DFT results

Ti diffusion along the Σ5 (001) twist GB in fcc Al; RPBE (remark: the same calculation in r2SCAN missed its lab check); relative stability of substitutional Ti (energy above the lowest-energy Ti state there): 0.00 eV; energy of the Ti_Al–V_Al pair relative to the most stable Ti state there: 0.49 eV; relative energy of the Ti interstitial or interstitialcy, referenced to the most stable Ti state there: 0.96 eV
Ti diffusion along the symmetric tilt grain boundary of hcp Ru with boundary plane (20-21) and tilt axis [1-210]; RPBE (remark: the same calculation in r2SCAN missed its lab check); relative stability of substitutional Ti (energy above the lowest-energy Ti state there): 0.00 eV; energy of the Ti_Ru–V_Ru pair relative to the most stable Ti state there: 1.26 eV